Simulation summary

r2SCAN meta-GGA gives O at an interstitial site of the (101)[010] STGB in θ-CuAl₂ (solute coverage 1.08 atoms/nm²) (remark: a lower structure of the clean boundary exists) a smallest distance between an oxygen atom and any aluminum atom of 1.84 Å and an expansion normal to the boundary relative to the clean boundary of 0.01 Å.
r2SCAN meta-GGA predicts that the N-O pair (N off-centre on a vacant Ni site and O off-centre on a vacant Ni site) in NiAl (Pm-3m) (CsCl type structure, 108-site supercell, 2.72 Å apart, on lattice sites 2.86 Å apart, sharing no host neighbours, N beside 1 Ni and 4 Al, O beside 4 Al) has a closest O-Al contact of 1.92 Å and a displacement of O from the ideal lattice site of 1.42 Å.
r2SCAN meta-GGA predicts that a pair of substitutional ruthenium (replacing aluminum) and interstitial oxygen atoms in Al (Fm3̄m) (cell with 108 lattice sites, defect–defect distance 3.37 Å, 2 bridging host atoms, O 4-fold coordinated to Al) has a closest O-Al contact of 1.85 Å.